First-principles data

CaVCrB6 in Imm2, +1.6% biaxial strain in the (001) plane; r²SCAN; longest distance from V to its first shell of neighbours 2.257 Å; strain normal to the (001) plane -0.825 %
magnesium platinum boride (Mg2Pt4B) in #65; GGA-PBEsol; energy of formation -0.59 eV/atom
intermetallic TaZn8 in #139; r²SCAN; density 8.726 g/cm³; mean distance to the nearest neighbour 2.650 Å; lattice constant a 9.961 Å; lattice constant c 2.700 Å; mean distance from the Zn site to its 10 nearest neighbours 2.701 Å
intermetallic Ni6Cu5Al in #71; r²SCAN; energy of formation -0.08 eV/atom